Simulation summary

1. Si-O bond breaking by F⁻(aq) in SiO2 modeled as a Si(OSiH3)2(OCH3)-OSiH3 cluster, explicit solvation by 3 further H2O, 1 mol dm⁻³ etchant, by an associative mechanism: ωB97M-V/C-PCM//B3LYP-D4 (remark: this method missed its lab check) Δ‡G at 25 °C (greatest increase from the reactants or any preceding local minimum) 81.2 kJ mol⁻¹, lg(k/s⁻¹) per bond from Eyring theory at 25 °C and c(etchant) = 1 mol/L -1.4
2. the aqueous cleavage of the Si-O bond of Si((CH2)3NH2)(OH)2-OSiH3 (a cluster model of a low-k film or a silane's monolayer) by F⁻, 3 further explicit waters, etchant at 1 mol/L, associative path: r2SCAN-D4/SMD//B3LYP-D4 (remark: this method missed its lab check) Δ‡G at 25 °C (greatest increase from the reactants or any preceding local minimum) 67.5 kJ mol⁻¹, lg(k/s⁻¹) per bond from Eyring theory at 25 °C and c(etchant) = 1 mol/L 1.0
3. aqueous cleavage of the Si-Si bond of Si(OSiH3)2(SiH3)-SiH3 (a cluster model of silicon under its native oxide) by water, neat H₂O, 3 added explicit H₂O, associative route other than the lowest-lying one located: ωB97M-V/SMD//B3LYP-D4 (remark: this method missed its lab check) Δ‡G at 25 °C (greatest increase from the reactants or any preceding local minimum) 93.7 kJ mol⁻¹
4. the aqueous cleavage of the Si-Si bond of Si(GeH3)(SiH3)(OH)-SiH3 (a cluster model of SiGe) by F⁻, 3 further explicit waters, etchant at 1 mol/L, associative path: LC-ωPBE-D3(BJ)/SMD//B3LYP-D4 (remark: this method missed its lab check) Δ‡G at 25 °C (greatest increase from the reactants or any preceding local minimum) 89.8 kJ mol⁻¹, lg(k/s⁻¹) per bond from Eyring theory at 25 °C and c(etchant) = 1 mol/L -2.9
5. the aqueous cleavage of the Ga-O bond of GaF2(H2O)-OGa(OH)2(H2O) (a cluster model of Ga2O3) by F⁻, 3 further explicit waters, etchant at 1 mol/L, a path on which the metal first binds the new group: ωB97M-V/C-PCM//B3LYP-D4 (remark: this method missed its lab check; the metal has fewer neighbors than in many solids, so may react far more easily than its film; the metal may hold too few waters; ωB97M-V's barriers on metals are below measured ones; forms with a further bridge, which can be much lower, were left out) Δ‡G at 25 °C (greatest increase from the reactants or any preceding local minimum) 36.4 kJ mol⁻¹, lg(k/s⁻¹) per bond from Eyring theory at 25 °C and c(etchant) = 1 mol/L 6.4
6. aqueous cleavage of the Si-Ge bond of Si(OSiH3)(GeH3)2-GeH3 (a cluster model of SiGe under its native oxide) by water, neat H₂O, 3 added explicit H₂O, associative route other than the lowest-lying one located: LC-ωPBE-D3(BJ)/SMD//B3LYP-D4 (remark: this method missed its lab check; ωB97M-V's barriers for Ge and SiGe are far above those from measured etch rates) Δ‡G at 25 °C (greatest increase from the reactants or any preceding local minimum) 106.1 kJ mol⁻¹
7. the aqueous cleavage of the Si-Si bond of Si(OH)2F-SiH3 (a cluster model of silicon) by F⁻, 3 further explicit waters, etchant at 1 mol/L, associative path: PBE0-D3(BJ)/SMD//B3LYP-D4 (remark: this method missed its lab check) Δ‡G at 25 °C (greatest increase from the reactants or any preceding local minimum) 54.3 kJ mol⁻¹, lg(k/s⁻¹) per bond from Eyring theory at 25 °C and c(etchant) = 1 mol/L 3.3
8. aqueous cleavage of the B-O bond of [B(OH)3-OSiH3]⁻ (a cluster model of borosilicate glass) by F⁻, reactants plus 3 explicit H2O, etchant conc. 1 M, dissociative mechanism: ωB97M-V/C-PCM//B3LYP-D4 (remark: this method missed its lab check; continuum solvation is poor at so high a charge) Δ‡G at 25 °C (greatest increase from the reactants or any preceding local minimum) 54.6 kJ mol⁻¹, lg(k/s⁻¹) per bond from Eyring theory at 25 °C and c(etchant) = 1 mol/L 3.2
9. water-induced rupture of the Ge–Ge bond in the model SiGe cluster GeH(GeH3)(SiH3)-GeH3 in aqueous medium, 3 additional explicit water molecules, pure water, direct pathway without an adduct, not the lowest path found: ωB97M-V/SMD//B3LYP-D4 (remark: this method missed its lab check; rough, as a constrained structure stands in for a saddle; ωB97M-V's barriers for Ge and SiGe are far above those from measured etch rates) Δ‡G at 25 °C (greatest increase from the reactants or any preceding local minimum) 178.0 kJ mol⁻¹
10. Si–F bond cleavage in SiH3-F by OH⁻ in aqueous solution, explicit solvation by 3 further H2O, 1 mol dm⁻³ etchant, by an associative mechanism: PBE0-D3(BJ)/SMD//B3LYP-D4 (remark: this method missed its lab check; rough, as its top isn't a saddle) Δ‡G at 25 °C (greatest increase from the reactants or any preceding local minimum) 31.4 kJ mol⁻¹, lg(k/s⁻¹) per bond from Eyring theory at 25 °C and c(etchant) = 1 mol/L 7.3
11. breaking of the Si-O bond by H2O attack on Si(OSiH3)2(CH3)-OSiH3 (a molecular model of low-k organosilicate) in aqueous media, in neat water with 3 additional explicit waters, associative route: LC-ωPBE-D3(BJ)/SMD//B3LYP-D4 (remark: this method missed its lab check) Δ‡G at 25 °C (greatest increase from the reactants or any preceding local minimum) 112.1 kJ mol⁻¹, common logarithm of the transition-state theory (TST) rate per bond per second in pure water at 25 °C -6.8
12. aqueous cleavage of the Si-H bond of Si(AsH2)(SiH3)(OH)-H (a cluster model of silicon with arsenic) by HF2⁻, explicit solvation by 3 further H2O, 1 mol dm⁻³ etchant, by an associative mechanism: ωB97M-V/C-PCM//B3LYP-D4 (remark: this method missed its lab check) Δ‡G at 25 °C (greatest increase from the reactants or any preceding local minimum) 56.2 kJ mol⁻¹, lg(k/s⁻¹) per bond from Eyring theory at 25 °C and c(etchant) = 1 mol/L 2.9
13. acid-assisted (H3O⁺) Si–N bond breaking by H2O at Si(OH)2-NH in the Si3N4 model ring Si(OH)2NH(SiH2NH) in aqueous medium, explicit solvation by 3 further H2O, 1 mol dm⁻³ etchant, by an associative mechanism: DLPNO-CCSD(T)/CBS//B3LYP-D4 plus ωB97M-V/SMD solvation (remark: this method missed its lab check; ωB97M-V's Si-N barriers are far below those from measured etch rates) Δ‡G at 25 °C (greatest increase from the reactants or any preceding local minimum) 6.2 kJ mol⁻¹, lg(k/s⁻¹) per bond from Eyring theory at 25 °C and c(etchant) = 1 mol/L 11.7
14. the aqueous cleavage of the Si-N bond of Si(NH2)3-N(SiH3)2 (a cluster model of silicon nitride) by HCl, 3 further explicit waters, etchant at 1 mol/L, its parts already together, direct path with no adduct: LC-ωPBE-D3(BJ)/SMD//B3LYP-D4 (remark: this method missed its lab check; probably overstates the barrier, as another protonated group would leave first; ωB97M-V's Si-N barriers are far below those from measured etch rates) free energy of activation ΔG_act (25 °C, max. rise from reactants or any prior minimum, even off-path) 168.4 kJ mol⁻¹, per-bond log10 TST rate (rate in s⁻¹) for 1 M preassociated etchant at T = 25 °C -16.7
15. the aqueous cleavage of the Si-O bond of SiH(SiH3)2-OH (a cluster model of silicon) by H3PO4, 3 further explicit waters, etchant at 1 mol/L, direct path with no adduct: ωB97M-V/SMD//B3LYP-D4 (remark: this method missed its lab check) Δ‡G at 25 °C (greatest increase from the reactants or any preceding local minimum) 58.1 kJ mol⁻¹, lg(k/s⁻¹) per bond from Eyring theory at 25 °C and c(etchant) = 1 mol/L 2.6, base-10 logarithm of the second-order rate constant per bond in L/(mol·s) from the Eyring equation at 25 °C and infinite dilution 2.6
16. joint attack of aqueous H3PO4 and H3O⁺ on cluster-modeled low-k organosilicate (Si(CH3)(OH)2-OSiH3) with Si-O bond rupture, 3 extra explicit H2O, [preassociated etchant] = 1 M, associative mechanism: ωB97M-V/SMD//B3LYP-D4 (remark: this method missed its lab check) Δ‡G at 25 °C (greatest increase from the reactants or any preceding local minimum) 75.3 kJ mol⁻¹, per-bond log10 TST rate (rate in s⁻¹) for 1 M preassociated etchant at T = 25 °C -0.4